DFT results

crystal, system, functional, remark, IR intensity per cell with the field normal to the surface [km/mol]
α-cristobalite SiO2(101) with a single-silanol density of 4.9 nm⁻², "band of the Si-O stretch of OH bonded to Si (mixed with the motion of the slab's own bonds; 4 modes per cell) at the reacting site after the step O-H* + SiMe3Cl → O-SiMe2Cl* + CH4, 1.6 nm² supercell", r2SCAN+rVV10, not checked against measurements; the product may have lower forms, 91